Calculated properties

Formula  Symmetry  Case  Method  Distance from Sb to O (the 3 nearest O) [Å]  Stretching force constant between Sb and O (the 3 nearest O) [eV/Å²]  Distance from Sb to O (the 4th to 6th nearest O) [Å]  Stretching force constant between Sb and O (the 4th to 6th nearest O) [eV/Å²]
alpha-gallium(III) oxide  R-3c  Sb_Ga center, in the q = +2 charge state  HSE06  1.94  15.4  2.01  9.7